DFT results

1. As-doped 4H-SiC (P6₃mc, 3.0×10²¹ cm⁻³, 6.25% of Si sites substituted), periodic neutral impurity centers of 3m symmetry, pseudo-cubic site with a first shell of 4 C, pristine r2SCAN lattice vectors, non-SOC calculation: TASK on r²SCAN geometries (remark: not checked against measurements; another form is close in energy, and other methods may prefer it; the band is ill-defined at some k-points) Fermi velocity relative to that of the undoped band, corrected for supercell zone folding 0.99, band-unfolding weight on the Fermi surface 82 %, contribution of arsenic orbitals to the band on the Fermi surface (FS) 19 %, replaced-atom character of the undoped band at the Fermi surface 4.1 %
2. amorphous Si3N4 with 4.3 NH2 and 4.3 NH per nm², carrying the product of Ru(tmm)(CO)3 → Ru(tmm)(CO)2* + CO, reaction Ru(tmm)(CO)2* + H2 → Ru(tmm)(CO)(H2)* + CO, 1.16 nm² cell: ωB97M-V//r²SCAN+rVV10 (remark: not checked against measurements; its edge-sharing tetrahedra may be unusually reactive; one patch of a glass that a learned potential made; the slab has a lower form) reaction energy from the separated reactants to the adsorbed products 0.81 eV, reaction energy including product desorption, relative to the separated reactants 1.02 eV, product desorption energy 0.21 eV
3. zircon-type ZrSiO4, vacancy on the silicon sublattice, charge -4, atom: O with 2 Zr at 1.90 to 2.01 Å, 1.8 Å from the defect: PBEsol ΔSCF on r²SCAN geometries (remark: such values missed their lab check) O 1s XPS chemical shift relative to the defect-free host -3.12 eV
4. Si2Cl6 adsorbate on a clean NiAl(110) substrate, coverage 1.08 per nm², reacted: split into Si2Cl5 (on Ni) and Cl (on Al and Ni), 1 Si-Cl bond opened: r²SCAN+rVV10 (remark: this method missed its lab check; other products may be lower) adsorption energy of the reacted state relative to the gas-phase molecule (negative if exothermic) -1.82 eV